Simulation summary

[GGA-PBEsol] Ni-Ir compound Ni2Ir (P-6m2): formation enthalpy = 0.10 eV atom⁻¹
[r2SCAN+rVV10] Rh-Sn compound RhSn2 (Fm-3m): near-Fermi-level density of states (DOS, window half-width ≈ 0.2 eV) = 0.357 states/eV per atom, mean magnitude of the group velocity on the Fermi surface = 9.018 10⁵ m/s
[HSE] hexagonal La2O3, sheared by +2.4% between the [0001] and [11-20] axes: calculated minimum direct energy gap = 5.402 eV [measured: La2O3 (C-form, Ia-3): optical gap = 5.6 eV (film, onset of strong absorption, UV absorption edge)]
[r²SCAN] Co-Ga compound CoGa2 (P4/mmm), (110)-plane biaxial strain: -2%: intrinsic resistivity at 300 K = 9.3 μΩ cm
[HISS] LaYH4 (P4/mmm), 1 + 1 superlattice: bulk modulus B = 77 GPa
[GGA-PBEsol] tungsten molybdenum oxide WMoO4 (Cmmm) (remark: without LO-TO splitting): highest Γ-point phonon frequency = 734 cm⁻¹
[r2SCAN+rVV10] S3 Se1 Sn2 (C2/m): atomic volume = 24.3 Å³ per atom
[rVV10] Se1 Sn1 Te1 (P6_3mc) (remark: doubtful: it relaxed to a cell whose proportions differ from the given one's by over 8%): near-Fermi-level density of states (DOS, window half-width ≈ 0.2 eV) = 0.483 states/eV per atom
[PET-MAD-S 1.6+D3(BJ) (machine-learned potential)] yttrium gallium aluminum nitride YGa2AlN4 (I-4): bulk modulus B = 171 GPa
[HISS] calcium tin sulfide Ca3SnS4 (P4/mmm): calculated band gap = 0.92 eV
[SCAN+rVV10] Au-Co compound Au7Co (Fm-3m) (remark: not the ground state): atomic volume = 16.4 Å³ per atom
[MS0] copper indium gallium oxide Cu2InGaO4 (P-6m2) (remark: doubtful): hole effective mass (harmonic mean over directions) = 3.305 mₑ